DFT results

GFN1-xTB (tight binding) run on WMo2ReS8 [Pmm2] (remark: doubtful: it relaxed to a cell whose proportions differ from the given one's by over 8%) finished: softest optical mode frequency at q = 0 (negative if unstable) = 19.80 1/cm